Computed values

CCSD(T) with measured sublimation enthalpies and rev-vdW-DF2's formation energy of the solid gives the reaction Ni(CH2CHCH2)Cp(g) + 2 SiH3Cl(g) → NiSi(s) + 8/5 CpH(g) + SiCl2(g) + 16/5 H2(g) a ΔH_298K for the reaction of 0.33 eV.

CCSD(T) with measured sublimation enthalpies and rev-vdW-DF2's formation energy of the solid gives the reaction Ru(tmm)(CO)3(g) + SiH4(g) → RuSi(s) + 2 C2H4(g) + 3 CO(g) + H2(g) (tmm: trimethylenemethane) a ΔH_298K for the reaction of 0.20 eV.

ωB97M(2) with measured sublimation enthalpies and rev-vdW-DF2's formation energy of the solid gives the reaction 3 Al(CH3)3(g) + 1/2 [ScCl3]2(g) → Al3Sc(s) + 3 C2H6(g) + 3 CH3Cl(g) (remark: the same calculation in ωB97M-V missed its lab check) a ΔH_298K for the reaction of 2.87 eV.

ωB97M(2) with measured sublimation enthalpies and rev-vdW-DF2's formation energy of the solid gives the reaction 2 CoCp(CO)2(g) + SiCl4(g) + 3 H2(g) → Co2Si(s) + 2 CpH(g) + 4 CO(g) + 4 HCl(g) (remark: the same calculation in ωB97M-V missed its lab check) a ΔH_298K for the reaction of 7.53 eV.

ωB97M(2) with measured sublimation enthalpies and rev-vdW-DF2's formation energy of the solid gives the formation of solid TiSi2 from gaseous Ti(C6H6)2 and Si2H6 with release of 2 C6H6(g) and 3 H2(g) (remark: the same calculation in ωB97M-V missed its lab check) a ΔH_298K for the reaction of -2.28 eV.

CCSD(T) with measured sublimation enthalpies and rev-vdW-DF2's formation energy of the solid gives the reaction Ni(dmap)2(g) + 6 SiH2Cl2(g) → NiSi2(s) + 2 CH3N(CH3)CH2C(CH3)O(g) + 4 SiHCl3(g) + 5 H2(g) (dmap: 1-dimethylamino-2-propoxide) a ΔH_298K for the reaction of -0.31 eV.

ωB97M-V with measured sublimation enthalpies and rev-vdW-DF2's formation energy of the solid gives the reaction 3 RhCl(PF3)2(g) + 11/6 Si3H8(g) → Rh3Si4(s) + 6 PF3(g) + 3/2 SiCl2(g) + 22/3 H2(g) (remark: this method missed its lab check) a ΔH_298K for the reaction of -8.21 eV.

ωB97M(2) with measured sublimation enthalpies gives the reaction MoOCl4(g) + 2 SiH4(g) → Mo(s) + 2 SiCl2(g) + 4 H2(g) + 1/2 O2(g) (remark: the same calculation in ωB97M-V missed its lab check) a ΔH_298K for the reaction of 1.99 eV.

ωB97M-V with measured sublimation enthalpies predicts that the reaction Ru(MeCp)2(g) + 12 (CH3)2NNH2(g) → Ru(s) + 12 CH3NCH2(g) + 12 HCN(g) + 19 H2(g) (remark: this method missed its lab check) has a ΔH_298K for the reaction of 16.68 eV.

CCSD(T) with measured sublimation enthalpies and rev-vdW-DF2's formation energy of the solid gives the reaction Ti(N(CH3)2)2Cl2(g) + 7 AlH3(N(CH3)3)(g) → Al3Ti(s) + 2 AlH2(N(CH3)2)(g) + 2 AlH2Cl(g) + 7 N(CH3)3(g) + 13/2 H2(g) a ΔH_298K for the reaction of 3.05 eV.

CCSD(T) with measured sublimation enthalpies and rev-vdW-DF2's formation energy of the solid gives the reaction TaCp(CO)4(g) + 4 SiH3Cl(g) → TaSi2(s) + 2 SiH2Cl2(g) + 5/2 C2H4(g) + 4 CO(g) + 3/2 H2(g) a ΔH_298K for the reaction of 0.19 eV.

ωB97M-V with measured sublimation enthalpies gives the reaction Ir(EtCp)(CO)2(g) + 1/2 H2O2(g) → Ir(s) + cyclo[C(CHCH3)CHCHCHCH](g) + 2 CO(g) + H2O(g) (remark: this method missed its lab check) a ΔH_298K for the reaction of 0.11 eV.